Computed values

[LAK] monoclinic SnSi7C8 (Cm), +4.5% shear strain between [001] and [010]: hole mass (harmonic mean over directions) = 0.724 m_e
[PBE+U] monoclinic Li4SbVO6 (C2/c): energy of formation = -2.33 eV per atom
[PET-MAD-S 1.6 (machine-learned potential)] rhombohedral PbCaF4 (R-3m): elastic constant C44 = 33.91 GPa, Poisson's ratio (Hill average) = 0.332, longitudinal speed of sound in a polycrystal = 4.495 km/s, transverse speed of sound in a polycrystal = 2.256 km/s, elastic Debye temperature = 302.4 K
[PET-MAD-S 1.6 (machine-learned potential)] hexagonal La2Mg17 (P63/mmc), -3% biaxial strain in the (11-20) plane: energy relative to the unstrained cell = 13.54 meV/atom, mean in-plane stress, positive in tension = -3.050 GPa